Relaxed structures from a DFT study of rock-salt MgO with 4 Be for Mg in 16 formula units; one quasi-random cell, (001) film at -1% biaxial strain

They can include metastable forms, forms that only their symmetry keeps from distorting, and reference structures, such as a clean host or a free molecule. Many lattices were held, and may come from another functional. Learned potentials proposed many of the starting structures, and made any amorphous part.

A crystal, started in the rock salt structure (4 Be, 12 Mg and 16 O atoms), loosely relaxed in PBEsol while clamped as a (001) film:
32
Lattice="4.1144 4.1216 4.1236 4.241 4.2228 -4.3195 -4.0114 4.1198 -4.2274" pbc="T T T"
Be 0.674 6.8 -6.889
O 2.242 10.259 -6.448
O 0.28 8.19 -6.328
Mg 4.267 8.288 -4.371
Mg -1.862 6.22 -4.32
Mg 2.125 6.194 -4.254
Mg 0.217 8.211 -4.253
O 4.339 10.396 -4.243
O -2.099 4.161 -4.067
O 0.102 6.203 -4.109
O 2.255 8.309 -4.051
Be 2.671 8.747 -2.58
Be -1.799 4.444 -2.451
O 6.208 10.369 -2.323
Mg 2.241 4.038 -2.234
O 2.149 6.023 -2.159
Mg 4.166 6.119 -2.227
O 4.113 8.19 -2.238
Mg 6.211 8.325 -2.207
O 2.147 10.222 -2.24
O -0.208 4.11 -2.118
Mg 0.15 6.232 -2.093
Be 0.486 8.577 -0.52
Mg 2.147 6.153 -0.167
Mg 4.157 8.296 -0.185
O 0.019 1.898 -0.051
O 4.155 6.176 -0.09
Mg 6.255 6.256 -0.146
O 6.15 8.247 -0.149
O 2.067 4.076 -0.043
Mg 4.046 6.191 1.958
O 4.045 4.138 2.219

A crystal, started in the rock salt structure (4 Be, 12 Mg and 16 O atoms), loosely relaxed in PBEsol while clamped as a (001) film:
32
Lattice="4.2104 4.2002 4.133 4.145 4.1441 -4.3289 -4.1074 4.0411 -4.2368" pbc="T T T"
Be 0.514 6.711 -6.925
O 0.093 8.075 -6.363
O 2.111 10.095 -6.425
Be 2.365 8.497 -6.051
O 2.165 8.224 -4.478
Mg 2.039 6.105 -4.281
Mg 0.095 8.131 -4.281
Mg 4.182 8.24 -4.287
O 4.27 10.388 -4.275
Mg -0.046 4.086 -4.226
Mg -1.984 6.118 -4.224
O 0.006 6.121 -4.126
O 6.161 10.381 -2.378
O 4.069 8.148 -2.261
O 2.1 10.192 -2.264
Mg 2.164 4.002 -2.22
O 2.106 5.993 -2.209
Mg 4.133 6.056 -2.24
Mg 6.148 8.309 -2.207
O -0.186 4.069 -2.084
Mg 0.103 6.198 -2.118
Be 2.618 8.713 -1.998
Be 0.479 8.533 -0.632
O 2.092 8.293 -0.487
Mg 2.155 6.176 -0.21
O 6.14 8.253 -0.158
O 0.026 1.845 -0.058
O 4.157 6.18 -0.088
Mg 6.271 6.269 -0.065
O 2.056 4.073 -0.025
Mg 4.095 6.237 1.956
O 4.05 4.19 2.136

A crystal, started in the rock salt structure (4 Be, 12 Mg and 16 O atoms), relaxed in PBEsol while clamped as a (001) film:
32
Lattice="4.1333 4.1215 4.1294 4.2221 4.2228 -4.3254 -4.0303 4.1199 -4.2332" pbc="T T T"
O 0.312 8.351 -6.615
O -1.769 6.267 -6.424
Be 1.838 7.911 -6.217
O 2.185 8.331 -4.719
O 0.112 6.202 -4.483
Mg 2.256 10.343 -4.47
Mg 0.187 8.321 -4.368
O 2.413 4.232 -4.259
Mg 2.284 6.302 -4.345
Mg 0.087 4.146 -4.246
Be 4.079 12.044 -4.011
O 0.286 8.298 -2.353
O 2.165 6.423 -2.252
Mg 4.292 6.384 -2.32
O 4.352 8.493 -2.269
O 0.238 4.209 -2.24
Mg 2.216 4.215 -2.163
Mg 0.041 6.194 -2.245
Mg 0.163 2.145 -2.118
O -1.9 2.195 -2.15
Be 3.806 9.904 -1.906
Be 1.73 7.957 -1.811
O 2.163 8.276 -0.343
O 0.092 6.315 -0.165
O 4.256 6.269 -0.185
Mg 0.056 4.231 -0.101
O 2.188 4.243 -0.113
Mg 2.014 2.052 0.005
O 0.056 2.233 -0.047
Mg 2.154 6.276 -0.041
O 2.097 2.236 2.012
Mg 2.188 4.244 2.03
